trigonal Te (space group P3121) (1 GPa) was studied in DFT (PBEsol) (remark: doubtful: two programs disagree under PBEsol), where its linear expansion coefficient α_∥c at 300 K equals 4.637 ×10⁻⁶ K⁻¹. In experiments on Te (trigonal, P3121) at ambient pressure, the linear thermal expansion coefficient is -1.6 10⁻⁶/K (single crystal, along c, 293 to 373 K).